First-principles data

WPd2Cu (R3m)
functional: r²SCAN
electrons per atom (filled shells, W 5d): 4.9
band centre from the Fermi level (filled shells, W 5d): -2.99 eV
electrons per atom (filled shells, Pd 4d): 9.3
band centre from the Fermi level (filled shells, Pd 4d): -3.38 eV
electrons per atom (filled shells, Cu 3d): 9.8
band centre from the Fermi level (filled shells, Cu 3d): -2.34 eV

FeRh5In4 (P4/mmm)
functional: r²SCAN
electrons per atom (filled shells, In 5p): 2.0
band centre from the Fermi level (filled shells, In 5p): -4.20 eV

KCoRhSe3 (P21/m)
functional: r²SCAN
electrons per atom (filled shells, K 3p): 6.0
band centre from the valence band top (filled shells, K 3p): -14.40 eV
electrons per atom (filled shells, Co 3d): 7.6
band centre from the valence band top (filled shells, Co 3d): -2.63 eV
electrons per atom (filled shells, Rh 4d): 8.0
band centre from the valence band top (filled shells, Rh 4d): -2.55 eV

Ag2BiSbSe4 (I-4m2)
functional: r²SCAN
electrons per atom (filled shells, Ag 4d): 9.9
band centre from the Fermi level (filled shells, Ag 4d): -3.66 eV
electrons per atom (filled shells, Bi 6s): 1.9
band centre from the Fermi level (filled shells, Bi 6s): -11.11 eV
electrons per atom (filled shells, Bi 6p): 2.3
electrons per atom (filled shells, Sb 5s): 1.9

LaZn9Ga3 (C2/m)
functional: r²SCAN
electrons per atom (filled shells, La 5d): 3.0
band centre from the Fermi level (filled shells, La 5d): -2.50 eV
electrons per atom (filled shells, La 4f): 0.2
band centre from the Fermi level (filled shells, La 4f): -1.51 eV
electrons per atom (filled shells, Zn 3d): 10
band centre from the Fermi level (filled shells, Zn 3d): -7.90 eV

Na6PtF12 (P-1)
functional: r²SCAN
electrons per atom (filled shells, Pt 5d): 7.4
band centre from the valence band top (filled shells, Pt 5d): -3.00 eV
electrons per atom (filled shells, F 2p): 5.6
band centre from the valence band top (filled shells, F 2p): -2.46 eV

La6CuZn5 (Immm)
functional: r²SCAN
electrons per atom (filled shells, La 5d): 2.6
band centre from the Fermi level (filled shells, La 5d): -1.62 eV
electrons per atom (filled shells, La 4f): 0.2
band centre from the Fermi level (filled shells, La 4f): -1.03 eV
electrons per atom (filled shells, Cu 3d): 9.7
band centre from the Fermi level (filled shells, Cu 3d): -2.94 eV

InS2BrO8 (C2/m)
functional: r²SCAN
electrons per atom (filled shells, Br 4p): 4.6
band centre from the valence band top (filled shells, Br 4p): -1.19 eV
electrons per atom (filled shells, O 2p): 4.8
band centre from the valence band top (filled shells, O 2p): -3.92 eV

alpha-BeH2 (Ibam)
functional: r²SCAN
electrons per atom (filled shells, H 1s): 1.0
band centre from the valence band top (filled shells, H 1s): -2.04 eV

ScAs3O9 (Cc)
functional: r²SCAN
electrons per atom (filled shells, O 2p): 4.9
band centre from the valence band top (filled shells, O 2p): -2.22 eV

C10H8ClN3O4 (P-1)
functional: r2SCAN+rVV10
electrons per atom (filled shells, C 2p): 2.5
band centre from the valence band top (filled shells, C 2p): -5.30 eV
electrons per atom (filled shells, H 1s): 0.7
band centre from the valence band top (filled shells, H 1s): -5.44 eV
electrons per atom (filled shells, O 2p): 4.4
band centre from the valence band top (filled shells, O 2p): -3.60 eV

C12H10Cl2N2 (P-1)
functional: r2SCAN+rVV10
electrons per atom (filled shells, Cl 3p): 5.0
band centre from the valence band top (filled shells, Cl 3p): -3.36 eV

Y3Mg3RhPt2 (P-62m)
functional: r²SCAN
electrons per atom (filled shells, Y 4d): 2.1
band centre from the Fermi level (filled shells, Y 4d): -2.50 eV
electrons per atom (filled shells, Rh 4d): 8.8
band centre from the Fermi level (filled shells, Rh 4d): -2.34 eV
electrons per atom (filled shells, Pt 5d): 9.1
band centre from the Fermi level (filled shells, Pt 5d): -3.60 eV

MgPt (P4/mmm)
functional: r²SCAN
electrons per atom (filled shells, Pt 5d): 9.4
band centre from the Fermi level (filled shells, Pt 5d): -3.28 eV

TaWC (P3m1)
functional: r²SCAN
electrons per atom (filled shells, Ta 5d): 3.9
band centre from the Fermi level (filled shells, Ta 5d): -3.68 eV
electrons per atom (filled shells, W 5d): 4.8
band centre from the Fermi level (filled shells, W 5d): -3.66 eV
electrons per atom (filled shells, C 2p): 3.3
band centre from the Fermi level (filled shells, C 2p): -5.83 eV

Pd4Au3Bi2 (C2/m)
functional: r²SCAN
electrons per atom (filled shells, Pd 4d): 9.4
band centre from the Fermi level (filled shells, Pd 4d): -2.69 eV
electrons per atom (filled shells, Au 5d): 9.7
band centre from the Fermi level (filled shells, Au 5d): -4.33 eV
electrons per atom (filled shells, Bi 6s): 1.8
band centre from the Fermi level (filled shells, Bi 6s): -11.18 eV

PtCu8Au2 (Immm)
functional: r²SCAN
electrons per atom (filled shells, Pt 5d): 9.3
band centre from the Fermi level (filled shells, Pt 5d): -3.40 eV
electrons per atom (filled shells, Cu 3d): 9.8
band centre from the Fermi level (filled shells, Cu 3d): -2.73 eV
electrons per atom (filled shells, Au 5d): 9.8
band centre from the Fermi level (filled shells, Au 5d): -4.71 eV

CaMgSn (P-62m)
functional: r²SCAN
electrons per atom (filled shells, Sn 5s): 1.7
band centre from the Fermi level (filled shells, Sn 5s): -7.56 eV
electrons per atom (filled shells, Sn 5p): 4.5
band centre from the Fermi level (filled shells, Sn 5p): -2.08 eV

Ta4GaGe (P4/mcc)
functional: r²SCAN
electrons per atom (filled shells, Ge 4s): 1.2
band centre from the Fermi level (filled shells, Ge 4s): -10.32 eV
electrons per atom (filled shells, Ge 4p): 2.9
band centre from the Fermi level (filled shells, Ge 4p): -4.58 eV

BiSc6Se3 (P21/m)
functional: r²SCAN
electrons per atom (filled shells, Bi 6s): 1.6
band centre from the Fermi level (filled shells, Bi 6s): -11.70 eV
electrons per atom (filled shells, Bi 6p): 3.9
band centre from the Fermi level (filled shells, Bi 6p): -3.24 eV
electrons per atom (filled shells, Sc 3d): 2.0
band centre from the Fermi level (filled shells, Sc 3d): -1.94 eV

Hf2ZrPtAu2Al3 (Amm2)
functional: r²SCAN
electrons per atom (filled shells, Hf 5d): 3.0
band centre from the Fermi level (filled shells, Hf 5d): -2.59 eV
electrons per atom (filled shells, Zr 4d): 3.1
band centre from the Fermi level (filled shells, Zr 4d): -2.32 eV
electrons per atom (filled shells, Pt 5d): 8.9
band centre from the Fermi level (filled shells, Pt 5d): -4.64 eV

La2RhAu (R-3m)
functional: r²SCAN
electrons per atom (filled shells, Au 5d): 9.6
band centre from the Fermi level (filled shells, Au 5d): -4.98 eV

Zr2CoIrSb2 (Pm)
functional: r²SCAN
electrons per atom (filled shells, Zr 4d): 3.1
band centre from the valence band top (filled shells, Zr 4d): -2.12 eV
electrons per atom (filled shells, Co 3d): 8.1
band centre from the valence band top (filled shells, Co 3d): -1.24 eV
electrons per atom (filled shells, Ir 5d): 8.1
band centre from the valence band top (filled shells, Ir 5d): -2.80 eV

BaAg3Ga2 (C2/m)
functional: r²SCAN
electrons per atom (filled shells, Ba 5p): 6.0
band centre from the Fermi level (filled shells, Ba 5p): -13.71 eV
electrons per atom (filled shells, Ag 4d): 9.8
band centre from the Fermi level (filled shells, Ag 4d): -4.96 eV
electrons per atom (filled shells, Ga 4s): 1.5
band centre from the Fermi level (filled shells, Ga 4s): -6.21 eV